According to r2SCAN meta-GGA, a film of crystalline Cr$_{3}$Hf on a-HfO$_{2}$, interfacial oxygen 2 nm⁻² (remark: a learned potential made the glass; this method failed its lab check) has an effective work function of 3.876 eV. According to r2SCAN meta-GGA, a film of largely disordered AgRu on a-Al$_{2}$O$_{3}$, interfacial oxygen 4.5 nm⁻² (remark: a learned potential made the glass; this method failed its lab check) has an effective work function of 5.317 eV. At the r2SCAN meta-GGA level, a film of Ca$_{3}$Mo on a-HfO$_{2}$ (remark: a learned potential made the glass; this method failed a lab check: effective work function on HfO₂) shows an effective work function of 3.280 eV. At the r2SCAN meta-GGA level, a film of Cd$_{3}$Lu on a-HfO$_{2}$ (remark: a learned potential made the glass; this method failed a lab check: effective work function on HfO₂) shows an effective work function of 3.473 eV. At the r2SCAN meta-GGA level, crystalline Nb3TiN4 on amorphous HfO2 with 7 O/nm² between them (remark: a learned potential made the glass; this method failed its lab check) shows an effective work function of 5.418 eV. According to r2SCAN meta-GGA, a film of crystalline Nb$_{3}$Ni on a-HfO$_{2}$, interfacial oxygen 4.5 nm⁻² (remark: a learned potential made the glass; this method failed its lab check) has an effective work function of 3.875 eV. According to r2SCAN meta-GGA, a film of crystalline HfW on a-HfO$_{2}$, interfacial oxygen 7 nm⁻² (remark: a learned potential made the glass; this method failed its lab check) has an effective work function of 3.789 eV. At the r2SCAN meta-GGA level, a film of crystalline WYN$_{2}$ on a-ZrO$_{2}$, interfacial oxygen 7 nm⁻² (remark: a learned potential made the glass; this method failed its lab check) shows an effective work function of 3.979 eV. According to r2SCAN meta-GGA, crystalline Mo3TaN4 on amorphous HfO2 (remark: a learned potential made the glass; this method failed its lab check) has an effective work function of 4.017 eV. At the r2SCAN meta-GGA level, a film of crystalline Hf$_{3}$TaN$_{4}$ on a-Al$_{2}$O$_{3}$, interfacial oxygen 7 nm⁻² (remark: a learned potential made the glass; this method failed its lab check) shows an effective work function of 4.420 eV. At the r2SCAN meta-GGA level, a film of crystalline HfNbN$_{2}$ on a-HfO$_{2}$, interfacial oxygen 2 nm⁻² (remark: a learned potential made the glass; this method failed its lab check) shows an effective work function of 3.927 eV. According to r2SCAN meta-GGA, a film of largely disordered Zr$_{3}$Tc on a-Al$_{2}$O$_{3}$, interfacial oxygen 7 nm⁻² (remark: a learned potential made the glass; this method failed its lab check) has an effective work function of 3.365 eV. According to r2SCAN meta-GGA, a film of largely disordered Mg$_{3}$Pt on a-HfO$_{2}$, interfacial oxygen 2 nm⁻² (remark: a learned potential made the glass; this method failed its lab check) has an effective work function of 3.424 eV. According to r2SCAN meta-GGA, AlMo on amorphous Al2O3 (remark: a learned potential made the glass; this method failed a lab check: effective work function on HfO₂) has an effective work function of 3.711 eV. According to r2SCAN meta-GGA, Sr3Nb on amorphous SiO2 (remark: a learned potential made the glass) has an effective work function of 2.767 eV and a work function of the parted electrode of 2.507 eV. According to r2SCAN meta-GGA, GaZr on amorphous HfO2 (remark: a learned potential made the glass; this method failed a lab check: effective work function on HfO₂) has an effective work function of 3.614 eV.